At the transition-state theory with Eckart tunneling on ωB97M-V//ωB97X-D3(BJ) level, the gas-phase ligand-exchange reaction RhCl(CO)2 + SiH(CH3)3 → RhH(CO)2 + SiCl(CH3)3 (remark: not checked against measurements; overstated, as the saddle lies below the reactants) shows a log10 P_rxn (per collision, T = 100 °C, high-pressure limit) of 0.0, a log10 P_rxn (per collision, T = 200 °C, high-pressure limit) of -0.3, a log10 P_rxn (per collision, T = 300 °C, high-pressure limit) of -1.1 and a log10 P_rxn (per collision, T = 400 °C, high-pressure limit) of -1.7. At the RPBE//r2SCAN+rVV10 level, the reaction Ge-H* + TiCl4 → Ge-TiCl3* + HCl (ligand exchange on a hydrogen-ended surface) on H-saturated Ge(100)-(2×1) dimer surface, one H per dimer atom (surface cell area 1.28 nm²) (remark: not checked against measurements) shows an adsorption energy before reaction (negative if bound) of 0.50 eV, a reaction energy after desorption of the gaseous product, relative to the separated reactants of 1.22 eV, a reaction energy excluding product desorption (separated reactants to adsorbed products) of 1.61 eV and a desorption energy of the gaseous product of -0.38 eV. According to r2SCAN+rVV10, polar orthorhombic (Pca21) HfO2 with La on 3.12% of the cation sites, Al on 3.12% of the cation sites and compensating vacancies on 1.56% of the O sites (stress-free, one quasi-random Hf30LaAlO63 cell, lowest unconstrained path found for polarization reversal in 32 formula units) has a volume per cation site (TS) of 33.47 Å^3 and a calculated E_gap (at the transition state) of 4.4 eV. At the DFT-LDA level, rock-salt GaN doped with 25 at.% Sc (cation basis) (zero stress, one Ga36Sc12N48 special quasirandom structure (SQS)) (remark: the same calculation in r2SCAN+rVV10 missed its lab check) shows an energy relative to the wurtzite phase of 429.3 meV per formula unit. According to r2SCAN+rVV10, a regular Hf-O bond near the interface of amorphous HfO2 on monolayer WSe2 (2.4 Å into the amorphous HfO2 from interface 1, total charge 0, reaction: Hf-O + H2O → Hf-OH + H-O) (remark: one path at one site in one model; the end is hardly a minimum; the products have a lower arrangement; only H's modes are counted, with one too many at the saddle; not checked against measurements) has a zero-point energy correction to the forward activation energy, with hydrogen of -0.072 eV, a zero-point energy of the transition state minus that of the reactant state, with deuterium of -0.051 eV, a ZPVE correction to the reverse reaction barrier with H of -0.054 eV, a zero-point correction to the reverse barrier with deuterium of -0.038 eV, a ΔE_ZPE (reaction, H) of -0.018 eV and a ΔE_ZPE (reaction, D) of -0.012 eV. According to ωB97M-V/SMD//B3LYP-D4, the fifth transition state in the aqueous cleavage of the Si-N bond of Si(NH2)2(OH)-NHSiH3 (a cluster model of silicon nitride) by HF with HCl (3 further explicit waters, etchant at 1 mol/L, its parts already together, associative path; at this point: Si-N breaks) has a Wiberg bond index of the Si–N bond to the leaving group of 0.09, an IAO atomic charge at the Si centre of 1.88 e and a leaving-nitrogen IAO charge of -1.02 e. At the transition-state theory on ωB97M-V//r2SCAN+rVV10 level, the reaction [C4H7O2]* + Hf(NMe2)4 → NMe2* + [C4H7O2]Hf(NMe2)3 (Hf(NMe2)4 = tetrakis(dimethylamido)hafnium) at a full inhibitor layer of butanoic acid (bound by nPrCOOH + OH* → C4H7O2* + H2O; 3.4 per nm²), less one molecule per cell, on amorphous SiO2 with 4.1 OH per nm² (1.45 nm² cell, gas at 10 Pa) (remark: not checked against measurements; a higher saddle may lie on the way; an unconfirmed saddle; one patch of a glass that a learned potential made; the slab has a lower form; with estimated vibrations) shows a log10 of the rate constant from the adsorbed state in s⁻¹ at 250 °C of 2.2. At the transition-state theory on r2SCAN+rVV10 level, bis(cyclopentadienyl)dihydridomolybdenum adsorbed on a full inhibitor layer of bis(dimethylamino)dimethylsilane (bound by SiMe2(NMe2)2 → SiC4H12N* + C2H6N*; 1.3 per nm²), less one molecule per cell, on bare tungsten(110) (in-plane cell area 1.48 nm², pressure of the gas 10 Pa) (remark: not checked against measurements; with estimated vibrations) shows a common logarithm of the fraction of sites occupied by the intact molecule at equilibrium at 250 °C, disregarding reactions of 0.0. According to r²SCAN, N on O's site in amorphous In-Ga-Zn oxide (In:Ga:Zn = 1:1:2) (at an O site originally bonded to Ga at 1.88 Å, Zn at 2.02 Å, Zn at 2.07 Å, Zn at 2.08 Å, Fermi level at the conduction band minimum, against ½N2 and ½O2) (remark: a learned potential made the glass; not checked against measurements, and a related check on crystals missed; one site in one model; may include the glass's own relaxation; the holes would rather be in the valence band) has a formation energy in charge state +1 of 6.03 eV. According to r²SCAN, vacancy-mediated migration of Ru in tungsten semicarbide (P-31m, #162) (substitutional on the W site, paired with V_W) has a Bader charge on Ru in the most stable configuration of 0.07 e, a μ(Ru) in the lowest-energy state of 0.0 μ_B, a defect-induced volume change upon relaxation, lowest-energy state of -5.2 Å^3 and a shortest Ru–C interatomic distance in the most stable configuration of 2.05 Å. According to rev-vdW-DF2, a substitutional Br impurity at a lattice site 3.8 Å beneath the (100) surface of Ir (remark: the real surface reconstructs, unlike this one) has a perpendicular height of bromine measured from the outermost atoms of the clean surface of -3.52 Å, a shift of Br from its lattice site of 0.25 Å, a nearest-neighbor Br–Ir distance of 2.65 Å, a QTAIM charge of Br of 0.03 e and a maximum host-atom displacement Δr_max of 0.09 Å. At the r²SCAN level, In replacing Sr in Aurivillius-phase SBT (Cmc21, #36) shows an In–O nearest-neighbour bond length for charge +1 of 2.20 Å, an In dopant offset from the lattice site at q = +1 of 0.22 Å, an In–O nearest-neighbour bond length for charge 0 of 2.45 Å and an In dopant offset from the lattice site at q = 0 of 0.16 Å. At the LAK on r2SCAN geometries level, an O atom (bonded to 1 In, 2 Ga and 1 Zn; 2.81 Å from the defect) at interstitial H (charge -1; as a hydroxyl; nearest metals Ga at 2.4 Å, Ga at 2.5 Å, In at 2.6 Å, Ga at 2.7 Å and In at 2.9 Å) in amorphous In-Ga-Zn oxide (In:Ga:Zn = 1:4:1) (remark: such values missed their lab check; a learned potential made the glass; metals trap two of the electrons, and in HSE06 such forms are almost never as stable as charge +1; includes a lasting rearrangement of the glass; the sign means little, as η is near 1) shows a C_Q(¹⁷O) of 3.10 MHz. At the r2SCAN+rVV10 level, Pca2_1 ZrO2:(Al,Gd) with 3.12% Al and 3.12% Gd on the cation sublattice and 1.56% charge-compensating V_O on the O sublattice (no applied stress, random alloy modelled by one Zr30AlGdO63 SQS, single-domain, axis convention: 1 the longest axis, 3 parallel to P on the fluorite-referenced branch) shows a clamped-ion contribution to the piezoelectric constant e33 of 0.60 C/m², an internal-strain contribution to the piezoelectric constant e33 of -2.27 C/m² and a frozen-ion elastic constant C33 of 421 GPa. At the r2SCAN ΔSCF on r2SCAN+rVV10 geometries level, an N atom (bonded to H and 2 Si, and to Ta of the surface) of intact adsorbed SiMe3(NHSiMe3) on structurally distorted (100)-oriented cubic TaN with a bare surface (adsorption density 0.65 nm⁻²) (remark: its lab check passed, but had no case like this; the thin slab distorts; the surface is metastable, as it has a lower form; the slab is probably too thin, so it may be 0.4 eV off; at best metastable, as a reacted form is lower) shows an initial-state N 1s chemical shift referenced to the substrate signal of -0.07 eV. At the B3LYP-D4/C-PCM level, the first transition state in the aqueous cleavage of the Si-O bond of Si(OSiH3)2F-OSiH3 (a cluster model of SiO2) by H2O2 (keeping its O-O bond) (3 further explicit waters, etchant at 1 mol/L, associative path; at this point: Si-O forms and H transfer) shows a Si–O distance to the leaving group of 1.633 Å, an imaginary-mode frequency νi (magnitude) of 351 cm-1, an interatomic distance r(Si-O) for the developing bond of 1.936 Å and a forming bond–leaving group bond angle of 90 degrees. According to r2SCAN with HSE06 band edges, Sb replacing Al in ordered In0.125Al0.875N (Cm, #8) (chemically ordered alloy, host site 2a with 4-fold N coordination, d_avg = 1.91 Å, μ_Sb = -0.5 eV and μ_Al = -3.06 eV vs. the elements) (remark: not checked against measurements) has an E_form at the VBM (q = +2) of -1.56 eV, an E_form at the VBM (q = +1) of 1.11 eV, an E_form at the VBM (q = 0) of 4.07 eV, an E_form at the VBM (q = -1) of 8.52 eV and a defect formation energy E^f for a mid-gap Fermi level of 2.97 eV. According to HSE06 on r2SCAN+rVV10 geometries, tin-doped o-Hf0.5Zr0.5O2 (Pbcn), dopant content 6.25% of cation sites (zero stress, one Hf15Zr15Sn2O64 special quasirandom structure (SQS)) (remark: not checked against measurements) has a calculated E_gap (counting any defect levels) of 5.9 eV. According to HSE06 + Boltzmann transport with a constant relaxation time, Y6Pt13Ga4 (Im-3m, #229) (at the r2SCAN equilibrium geometry) (remark: the same calculation in r2SCAN missed its lab check on Hall coefficients for a constant mean free path; the mean Hall coefficient's sign depends on the scattering that is assumed) has an ordinary Hall coefficient R0 in the weak-field limit at 295 K (negative for electron-like carriers) of -7.18 ×10⁻¹⁰ m³/C. At the RPBE//rev-vdW-DF2 level, CHC adlayer on Si-terminated NbSi2(10-12) (1.53 nm² surface supercell) (remark: not checked against measurements; the surface itself rearranges; at best metastable in rev-vdW-DF2; lies above a mixture of thinner and denser layers in rev-vdW-DF2) shows an E_form per adsorbate (mean, 11.7 nm⁻², reference states CH4(g), H2(g)) of 4.08 eV. According to optB88-vdW//rev-vdW-DF2, the reaction TiCpCl3(g) + 3 Al(CH3)3(g) + 9/2 H2(g) → TiAl(s) + AlCp(g) + AlCl3(g) + 9 CH4(g) (remark: this method missed its lab check, putting depositions too far uphill) has an E_elec(products) − E_elec(reactants) of -3.90 eV, a ΔrG at 200 °C, pi = 1 bar for every gas of -3.96 eV, a ΔrG at 300 °C, pi = 1 bar for every gas of -4.11 eV and a ΔrG at 400 °C, pi = 1 bar for every gas of -4.23 eV. According to LAK on r2SCAN geometries, an O atom (bonded to 2 In and 1 Ga; to 3 In and 1 Ga without the defect; 2.84 Å from the defect) at an O vacancy holding one H (charge -1; as H on metal; the missing O was bonded to 2 In and 1 Ga; nearest metals In at 2.0 Å, In at 2.0 Å, In at 3.4 Å, In at 3.4 Å and In at 3.5 Å) in amorphous oxide of In and Ga in the atomic ratio 3:1 (remark: such values missed their lab check; a learned potential made the glass; metals trap two of the electrons, and in HSE06 such forms are almost never as stable as charge +1) has a C_Q(¹⁷O) of 4.31 MHz. According to r2SCAN on r2SCAN+rVV10 geometries, an O atom (in ClMoO2; bonded to Mo; one of 2 alike) of the adsorbed product of the step O-H* + MoO2Cl2 → O-MoO2Cl* + HCl on Si(100)-(2×1), with one OH and one H on each dimer, and every OH on the same side of the row (coverage 0.85 per nm²) (remark: the product may have lower forms) has a Bader effective charge of oxygen in the ground state of -0.79 e. At the r2SCAN with a full core hole level, an O atom (neighbours Ga at 1.86 Å (which has 4 O), Ga at 1.87 Å (4 O), Zn at 1.89 Å (4 O)) in amorphous oxide with a metal composition of In:Ga:Zn = 1:1:4 (quenched, defect-free, sample ID 3, 1 eV broadening applied, energy calibrant: measured ZnO peak) (remark: not checked against measurements; a learned potential made the glass) shows a X-ray absorption cross-section σ at O K-edge peak 1 of 2 of 1.34 Mb and a σ_peak (O K-edge, 2nd of 2 peaks) of 0.42 Mb. According to r²SCAN, a missing O atom adjacent to N replacing O in bixbyite indium sesquioxide (defect charge of +1) (remark: such values missed their lab check) has an initial-state O 1s core-level binding energy shift relative to the pristine crystal for an atom 3.9 Å from the defect center of 0.91 eV, an initial-state O 1s core-level binding energy shift relative to the pristine crystal for an atom 4.2 Å from the defect center of 0.16 eV, an initial-state O 1s core-level binding energy shift relative to the pristine crystal for an atom 4.3 Å from the defect center of 0.55 eV, an initial-state O 1s core-level binding energy shift relative to the pristine crystal for an atom 4.4 Å from the defect center of 0.52 eV and an initial-state O 1s core-level binding energy shift relative to the pristine crystal for an atom 5.0 Å from the defect center of 0.55 eV. According to LAK on r2SCAN geometries, an In atom (bonded to 5 O at 2.08 to 2.31 Å) in amorphous oxide with a metal composition of In:Ga:Zn = 5:1:6 (non-defective cell, melt-quench realization 4) (remark: such values missed their lab check, which had only other elements; a learned potential made the glass; the sign means little, as η is near 1) has a ¹¹⁵In C_Q of -250 MHz. At the HSE06 ΔSCF level, an O atom (bonded to 3 Hf at 2.02 to 2.11 Å; 2.3 Å from the defect's centre; 1.2 Å into the amorphous HfO2 from the interface) at interstitial H (charge -1; 3.0 Å into the amorphous HfO2 from the interface) in a stack of a-HfO2-coated a-SiO2 (remark: atoms' shifts narrowly missed their lab check; one small model of the interface) shows a change in the same atom's O 1s binding energy on introducing the defect of -0.62 eV. According to B2GP-PLYP-D3(BJ)//ωB97X-D3(BJ), dissociative ionization of gaseous Sn(OH)3 to Sn(OH)2⁺ + OH + 2e⁻ by electron impact (remark: not checked against measurements) has a thermochemical threshold at 0 K of 11.20 eV. At the rev-vdW-DF2 level, the reaction CCCCC* → CCC* + C2* on Al-terminated Al3Ti(110) (remark: not checked against measurements) shows an energy change of the surface reaction, each species adsorbed on its own of -0.58 eV. According to LAK on r2SCAN geometries, a Zn atom (neighbours O at 1.94, 1.98, 2.10, 2.10 and 2.36 Å; nearest metal Ga at 2.81 Å; 7.09 Å from the defect) at an O vacancy holding one H (charge 0; as H on metal; the missing O was bonded to 3 Ga; nearest metals Ga at 1.7 Å, Ga at 1.8 Å, Ga at 2.4 Å, Ga at 3.4 Å and Ga at 3.7 Å) in amorphous oxide of Ga and Zn in the atomic ratio 5:1 (remark: a learned potential made the glass; this form is never the stable one in HSE06) has a spin-up minus spin-down s-electron count in the atomic PAW sphere of 0.002 electrons, a p-projected spin density integrated over the atomic PAW sphere of 0.002 electrons and a d-orbital spin population in the atom's PAW sphere of 0.003 electrons. At the r2SCAN+rVV10 level, Pbcn-phase HfO2 with Y and Nb substituting 12.5% and 12.5% of the cations, respectively (zero stress, one Hf24Y4Nb4O64 special quasirandom structure (SQS)) shows an average QTAIM atomic charge of Y of 2.26 e, an average QTAIM atomic charge of Hf of 2.73 e, an average QTAIM atomic charge of Nb of 2.90 e and an average QTAIM atomic charge of O of -1.35 e. According to ωB97X-D3(BJ), gaseous Nb(OEt)5 (name: pentaethoxoniobium) has an E_ZPE of 9.652 eV.